DFT (r2SCAN) predicts that the V_Co–F complex in AlCo (space group Pm-3m) (F coordination: 1 Co + 4 Al, incl. E_f of the Co vacancy, μ_F from F2(g), μ_Co from elemental Co) (remark: not checked against measurements; run without spin, though r2SCAN would give the crystal moments) has a dissolution energy neglecting zero-point vibrations of -0.35 eV and a heat of solution with zero-point correction of -0.34 eV. PW6B95-D3(BJ)//ωB97X-D3(BJ) gives the gas-phase reaction Al(CH3CH(CH3)O)(CH3)2 + Si(OCH3)(OSiH3)3 → Al(CH3CH(CH3)O)(CH3O)(CH3) + Si(CH3)(OSiH3)3 (second reactant: a molecular model of a methoxy group; surface modeled: silica) (remark: not checked against measurements) a ΔH_r(T = 298 K) of -30.9 kJ mol⁻¹. r²SCAN-D4//PBE0-D3(BJ) predicts that the gas-phase reaction MoMeF5 → MoF5 + Me has a bond dissociation enthalpy, ΔH_298 of 125.5 kJ mol⁻¹. rev-vdW-DF2 predicts that the dissociation of adsorbed H2O into adsorbed OH and H on Ru(10-11) (remark: not checked against measurements) has a surface reaction energy ΔE, each adsorbate in its own cell of -0.82 eV. r²SCAN+rVV10//rev-vdW-DF2 gives the SiBr3CH3* fragmentation step giving SiBr3* + CH3* on an Mo(110) slab (remark: not checked against measurements) a surface reaction energy ΔE, each adsorbate in its own cell of -0.85 eV. r²SCAN+rVV10 predicts that the reaction Hf-O + NH3 → Hf-NH2 + H-O of one molecule with one Hf-O bond in HfO2 with an amorphous structure (a single typical 2.25 Å bond between the attacked Hf (bound to 6 O) and the leaving O (bound to 3 Hf, angles to the bond 106° and 140°)) (remark: this method missed its lab check on reaction energies; a learned potential made the glass; other bonds change too; the search is unsure in glasses with a metal; the attacked bond doesn't fully break) has a G(products) − G(reactants) at 25 °C with each gas at 1 bar of 1.85 eV, a G(products) − G(reactants) at 400 °C with each gas at 1 bar of 2.50 eV and a G(products) − G(reactants) at 900 °C with each gas at 1 bar of 3.33 eV. RPBE predicts that cluster of 6 Ti atoms on Ti(0001) (before reaction with the surface) (remark: the same calculation in r2SCAN+rVV10 missed its lab check; the slab's magnetism may be an artefact) has an energy of the heaped or upright form less the flat-lying form of 0.32 eV. RPBE//rev-vdW-DF2 predicts that Ti(cyclo[CCHCHCHCHCH])(C6H6) adsorbed on Al-terminated γ-TiAl(110) (remark: the same calculation in rev-vdW-DF2 missed its lab check) has an energy of formation from Ti(s), CH4(g) and H2(g) of 14.34 eV. r²SCAN+rVV10//rev-vdW-DF2 predicts that CHC-covered Si-terminated tetragonal WSi2(112) (slab area 1.24 × 10⁻¹⁴ cm² per cell) (remark: not checked against measurements; the surface itself rearranges) has a mean energy of formation per adsorbate from CH4(g) and H2(g) at 0.8 per nm² of 2.58 eV, a mean energy of formation per adsorbate from CH4(g) and H2(g) at 1.6 per nm² of 2.65 eV, a mean energy of formation per adsorbate from CH4(g) and H2(g) at 4.8 per nm² of 3.22 eV, a mean energy of formation per adsorbate from CH4(g) and H2(g) at 6.4 per nm² of 3.26 eV, a mean energy of formation per adsorbate from CH4(g) and H2(g) at 8.0 per nm² of 3.42 eV and a mean energy of formation per adsorbate from CH4(g) and H2(g) at 8.8 per nm² of 3.53 eV. r²SCAN+rVV10 predicts that initially bare Cu(111), after adsorbing 9.1 N per nm² (0.66 nm² cell) (remark: a rebuilt layer, which a real surface needn't reach; from a provisional projection) has a ⟨ICOHP⟩ of intact Cu–Cu back bonds prior to surface modification (lifted surface Cu bearing 2 added N) of -0.92 eV and an average ICOHP of the intact back bonds to Cu after modification, for a lifted surface Cu atom bonded to 2 added N of -0.51 eV. HSE06 on r²SCAN geometries predicts that Al on C's site at the antiphase boundary on (110) in SiC (space group F-43m) (after sliding sideways from the ideal structure, charge -1) (remark: not checked against measurements; the reference site may not be converged) has a ΔE_seg (site adjacent to the fault plane, nearest position, negative = segregation favored) of -3.813 eV. B2GP-PLYP-D3(BJ)//ωB97X-D3(BJ) predicts that the gas-phase dissociative electron attachment e⁻ + GaCl3(PMe3) → GaCl2(PMe3)⁻ + Cl (remark: not checked against measurements) has a thermochemical threshold at 0 K of 2.41 eV.